Calculated properties

Within PET-OMat-S (machine-learned potential), triclinic MgZn3Ge4As8 (P1, No. 1) is found to have a bulk modulus of 56 GPa.
Within rVV10, triclinic Se5S3 (P1, No. 1) is found to have a bulk modulus of 17 GPa.
Within PET-OMat-S (machine-learned potential), tetragonal Al4SnSiS2 (I-4, No. 82) is found to have a bulk modulus of 56 GPa.
Within PET-OMat-S (machine-learned potential), FeCu2Ga4 (I4/mmm) is found to have a bulk modulus of 106 GPa.
Within PET-OMat-S (machine-learned potential), hexagonal LaYNi4In2 (P-6m2, No. 187) is found to have a bulk modulus of 82 GPa.
Within GGA-PBEsol, tetragonal Hf4Ge4Se3S (I4mm, No. 107) is found to have a bulk modulus of 125 GPa.
rhombohedral V4W (R-3m, No. 166) was studied in PET-OMat-S (machine-learned potential), where its bulk modulus equals 189 GPa.
Within r²SCAN, rhombohedral BaNiF6 (barium hexafluoronickelate(IV)) (R-3, No. 148) is found to have a bulk modulus of 45 GPa.
rhombohedral CaPbF6 (calcium hexafluoroplumbate) (R-3, No. 148) was studied in PET-MAD-S 1.6 (machine-learned potential), where its bulk modulus equals 7 GPa.
orthorhombic OsSb4 (C222_1, No. 20) was studied in PET-OMat-S (machine-learned potential), where its bulk modulus equals 84 GPa.
Within GGA-PBEsol, monoclinic AlGa3As2Sb2 (C2, No. 5) is found to have a bulk modulus of 60 GPa.
Within N12, tetragonal NaCaBN2 (I-4m2, No. 119) is found to have a bulk modulus of 58 GPa.